{"formula": "HfMo7", "sg": "Im-3m, no. 229", "xc": "DFT-r2SCAN", "reflectance at 450 nm [%]": 61, "reflectance at 550 nm [%]": 62, "reflectance at 633 nm [%]": 63, "reflectance at 650 nm [%]": 63}
{"formula": "YbCoGa5", "sg": "P4/mmm, no. 123", "xc": "DFT-r2SCAN", "reflectance at 450 nm [%]": 63, "reflectance at 550 nm [%]": 55, "reflectance at 633 nm [%]": 53, "reflectance at 650 nm [%]": 53}
{"formula": "Cu2AuAlS4", "sg": "I-42m", "xc": "DFT-r2SCAN", "reflectance at 450 nm [%]": 9, "reflectance at 550 nm [%]": 4, "reflectance at 633 nm [%]": 17, "reflectance at 650 nm [%]": 31}
{"formula": "Sr2AgN", "sg": "Cmcm", "xc": "DFT-r2SCAN", "reflectance at 450 nm [%]": 43, "reflectance at 550 nm [%]": 48, "reflectance at 633 nm [%]": 48, "reflectance at 650 nm [%]": 48}
{"formula": "Ca3Zn8Ga", "sg": "R3m, no. 160", "xc": "DFT-r2SCAN", "reflectance at 450 nm [%]": 79, "reflectance at 550 nm [%]": 79, "reflectance at 633 nm [%]": 79, "reflectance at 650 nm [%]": 79}
{"formula": "LaScNi2Ge2", "sg": "P-3m1, no. 164", "xc": "DFT-r2SCAN", "reflectance at 450 nm [%]": 44, "reflectance at 550 nm [%]": 41, "reflectance at 633 nm [%]": 43, "reflectance at 650 nm [%]": 44}
{"formula": "Tb3Cu4Sn4", "sg": "Immm, no. 71", "xc": "DFT-r2SCAN", "reflectance at 450 nm [%]": 49, "reflectance at 550 nm [%]": 48, "reflectance at 633 nm [%]": 47, "reflectance at 650 nm [%]": 48}
{"formula": "Ni5CuZn6", "sg": "Cmmm", "xc": "DFT-r2SCAN", "reflectance at 450 nm [%]": 39, "reflectance at 550 nm [%]": 53, "reflectance at 633 nm [%]": 61, "reflectance at 650 nm [%]": 63}
{"formula": "LaAu5In", "sg": "I-4m2, no. 119", "xc": "DFT-r2SCAN", "reflectance at 450 nm [%]": 53, "reflectance at 550 nm [%]": 61, "reflectance at 633 nm [%]": 63, "reflectance at 650 nm [%]": 61}
{"formula": "Gd2Co2Al", "sg": "Immm, no. 71", "xc": "DFT-r2SCAN", "reflectance at 450 nm [%]": 52, "reflectance at 550 nm [%]": 55, "reflectance at 633 nm [%]": 56, "reflectance at 650 nm [%]": 56}
{"formula": "SrIr2Zn2", "sg": "I4/mmm, no. 139", "xc": "DFT-r2SCAN", "reflectance at 450 nm [%]": 58, "reflectance at 550 nm [%]": 59, "reflectance at 633 nm [%]": 58, "reflectance at 650 nm [%]": 58}
{"formula": "HfTi4Rh5", "sg": "P4/mmm, no. 123", "xc": "DFT-r2SCAN", "reflectance at 450 nm [%]": 46, "reflectance at 550 nm [%]": 43, "reflectance at 633 nm [%]": 48, "reflectance at 650 nm [%]": 49}
{"formula": "Ca2PdAl3", "sg": "P63/mmc, no. 194", "xc": "DFT-r2SCAN", "reflectance at 450 nm [%]": 58, "reflectance at 550 nm [%]": 55, "reflectance at 633 nm [%]": 57, "reflectance at 650 nm [%]": 57}
{"formula": "LuRe2", "sg": "P63/mmc, no. 194", "xc": "DFT-r2SCAN", "reflectance at 450 nm [%]": 56, "reflectance at 550 nm [%]": 62, "reflectance at 633 nm [%]": 65, "reflectance at 650 nm [%]": 64}
{"formula": "Mg2Ni3In", "sg": "P63/mmc, no. 194", "xc": "DFT-r2SCAN", "reflectance at 450 nm [%]": 47, "reflectance at 550 nm [%]": 52, "reflectance at 633 nm [%]": 62, "reflectance at 650 nm [%]": 63}
{"formula": "Pd2Pt5In", "sg": "Pbam, no. 55", "xc": "DFT-r2SCAN", "reflectance at 450 nm [%]": 64, "reflectance at 550 nm [%]": 68, "reflectance at 633 nm [%]": 71, "reflectance at 650 nm [%]": 71}
{"formula": "Ni2SbAs", "sg": "Pbcm, no. 57", "xc": "DFT-r2SCAN", "reflectance at 450 nm [%]": 37, "reflectance at 550 nm [%]": 58, "reflectance at 633 nm [%]": 65, "reflectance at 650 nm [%]": 67}
{"formula": "Hf2TiAlC", "sg": "P4/mmm, no. 123", "xc": "DFT-r2SCAN", "reflectance at 450 nm [%]": 52, "reflectance at 550 nm [%]": 47, "reflectance at 633 nm [%]": 44, "reflectance at 650 nm [%]": 44}
{"formula": "BaCaPtAl", "sg": "R3m", "xc": "r²SCAN+rVV10", "reflectance at 450 nm [%]": 53, "reflectance at 550 nm [%]": 56, "reflectance at 633 nm [%]": 63, "reflectance at 650 nm [%]": 64}
{"formula": "ZrTaGa", "sg": "Ima2, no. 46", "xc": "DFT-r2SCAN", "reflectance at 450 nm [%]": 52, "reflectance at 550 nm [%]": 51, "reflectance at 633 nm [%]": 52, "reflectance at 650 nm [%]": 53}
{"formula": "BaTiIr", "sg": "P4/nmm", "xc": "DFT-r2SCAN", "reflectance at 450 nm [%]": 38, "reflectance at 550 nm [%]": 39, "reflectance at 633 nm [%]": 45, "reflectance at 650 nm [%]": 46}
{"formula": "V5Co", "sg": "Cmmm, no. 65", "xc": "DFT-r2SCAN", "reflectance at 450 nm [%]": 54, "reflectance at 550 nm [%]": 59, "reflectance at 633 nm [%]": 62, "reflectance at 650 nm [%]": 62}
{"formula": "FePd4Cu3", "sg": "P4/mmm, no. 123", "xc": "DFT-r2SCAN", "reflectance at 450 nm [%]": 61, "reflectance at 550 nm [%]": 68, "reflectance at 633 nm [%]": 71, "reflectance at 650 nm [%]": 71}
{"formula": "Sn5GeSb4", "sg": "I4/mmm, no. 139", "xc": "r²SCAN+rVV10", "reflectance at 450 nm [%]": 86, "reflectance at 550 nm [%]": 86, "reflectance at 633 nm [%]": 85, "reflectance at 650 nm [%]": 85}